Calculated properties

[evGW0@r2SCAN] GaAsSSe3 in P1, no. 1, using the InAsSSe3 cell parameters: calculated direct band gap = 2.655 eV
[PBEsol] LaLuFe2O6 (lanthanum lutetium iron oxide) in R32, no. 155 (remark: doubtful): E_form = -2.4 eV per atom
[MS1] ordered Pt3Te1.5Se0.5 in R3, no. 146 (remark: doubtful): DOS within ~0.2 eV of EF = 0.301 states/eV per atom
[PET-OMat-S (machine-learned potential)] sodium trisulfide in Fdd2, no. 43: lowest zone-centre optic mode frequency (negative when imaginary) = 23.98 cm-1
[PET-OMat-S (machine-learned potential)] AlBN2 in R3m, no. 160, at a pressure of 1.5 GPa: lattice thermal conductivity (κxx + κyy + κzz)/3 at room temperature = 26.38 W/(m·K), in-plane (⊥ c) lattice thermal conductivity at room temperature = 20.99 W/(m·K), lattice thermal conductivity κL along c at room temperature = 37.17 W/(m·K), orientation-averaged phonon thermal conductivity at room temperature for isotopically pure material = 26.64 W/(m·K)
[HSE06] B19 IrW, +1.5% biaxial strain parallel to (100) (remark: without LO-TO splitting): highest optical phonon frequency at Γ = 180 cm-1
[PBEsol] CsZnP in P-6m2: ΘD (elastic) = 254.8 K
[r²SCAN] CaYRh2 in Fm-3m, on the lattice of CaYPt2: DOS within ~0.2 eV of EF = 0.360 states/eV per atom, average Fermi velocity = 8.056 10⁵ m/s, orientationally averaged unscreened plasma frequency = 5.570 eV, (ρλ)_avg over directions = 13.48 10⁻¹⁶ Ω m²
[PBEsol+DMFT] zinc-blende cobalt mononitride: largest screened d-shell local moment in the paramagnetic phase = 0.303 μ_B, highest instantaneous on-site magnetic moment of the d electrons = 1.639 μ_B, quasiparticle mass enhancement = 1.457
[LDA] InFeF6 (indium iron fluoride) in P-1, no. 2, uniaxial strain ε = -1.5% along [11-20]: largest atomic spin magnetic moment = 3.876 μ_B
[PET-OMAD-S (machine-learned potential)] AlIn4P4As in Imm2, no. 44, +1.5% biaxial strain parallel to (010): E_strain = 4.233 meV atom⁻¹, ⟨σ∥⟩ (tension positive) = 1.829 GPa
[PBEsol] intermetallic BaCdPt2Al in I-4m2, no. 119, using the BaCdPt2In cell parameters (remark: doubtful: it relaxed to a cell whose proportions differ from the given one's by over 8%; without LO-TO splitting): highest optical phonon frequency at Γ = 193 cm-1